{"compound": "Ta-Nb-W-Mo compound Ta3NbWMo3", "space_group": "Cmm2", "system": "(001) in-plane biaxial strain of +1%, no out-of-plane cell relaxation", "method": "r2SCAN+rVV10", "density of states within about 0.2 eV of the Fermi level [states/eV per atom]": 0.722}
{"compound": "Zn3SeTe2", "space_group": "P3m1", "method": "mBJ", "hole mass (harmonic mean over directions) [m_e]": 0.328}
{"compound": "B2NP", "space_group": "R3m", "method": "LDA", "formation energy [eV/atom]": -0.45}
{"compound": "K3TaO8 (potassium tantalum oxide)", "space_group": "I-42m", "method": "r2SCAN+D3(BJ)-ATM", "remark": "doubtful", "hole mass (harmonic mean over directions) [m_e]": 3.792}
{"compound": "AgGaS2", "space_group": "P-4m2", "method": "LAK", "theoretical smallest direct gap [eV]": 1.530, "experiment": "AgGaS2 (I-42d): band gap 2.56 eV"}
{"compound": "SnGeO3", "space_group": "C2/m", "system": "-0.75% (001) biaxial strain", "method": "r2SCAN+D3(BJ)", "remark": "doubtful", "mean electron effective mass [m_e]": 0.33}
{"compound": "Dy5V3C (dysprosium vanadium carbide)", "space_group": "Cmcm", "method": "PBE", "remark": "4f levels left out", "theoretical gap between filled and empty bands at the mesh's k-points, which can be wider than the band gap (0 if under 0.1 eV) [eV]": 0.00}
{"compound": "Hg2SSe", "space_group": "R3m", "method": "PET-OMAD-S (machine-learned potential)", "volume [Å³/atom]": 27.0}
{"compound": "ZrSe2 (zirconium selenide)", "system": "2D sheet, -2.4% uniaxial strain along the shortest lattice vector", "method": "GFN1-xTB (tight binding)", "theoretical smallest direct gap [eV]": 0.565}
{"compound": "GeSi5C6", "space_group": "P31m", "method": "WC", "theoretical smallest direct gap [eV]": 2.231}
{"compound": "HfZrTaN3 (hafnium zirconium tantalum nitride)", "space_group": "P-3m1", "method": "revPBE", "density of states within about 0.4 eV of the Fermi level [states/eV per atom]": 0.372}
{"compound": "LiTlBr2", "space_group": "P4/mmm", "method": "AM05", "mean electron effective mass [m_e]": 0.36}
{"compound": "PtPd2NiSi4", "space_group": "Pm", "system": "+0.75% uniaxial strain along [010]", "method": "PBE", "theoretical band gap [eV]": 0.00}
{"compound": "In3AlAs4 (indium aluminum arsenide)", "space_group": "Pmm2", "method": "PBE0@PBE", "theoretical smallest direct gap [eV]": 1.456}
{"compound": "ScAlN2 (scandium aluminum nitride)", "space_group": "P3m1", "system": "fixed GaAlN2 cell", "method": "GW (G0W0@PBE)", "theoretical smallest direct gap [eV]": 4.151}
{"compound": "Hg-Zn-Al compound HgZnAl6", "space_group": "P4/mmm", "system": "-2.4% (110) biaxial strain", "method": "PBEsol", "density of states within about 0.2 eV of the Fermi level [states/eV per atom]": 0.370, "mean in-plane stress, positive in tension [GPa]": -2.696}